Computed values

With rev-vdW-DF2, we obtain for TaSn3Te5SSe2 (space group Pm) a density of states within about 0.4 eV of the Fermi energy of 0.466 states/eV per atom and an enthalpy of mixing ΔH_mix from the Pm end members TaSn3S6Se2 and TaSn3Te6Se2 of -12.56 meV/atom.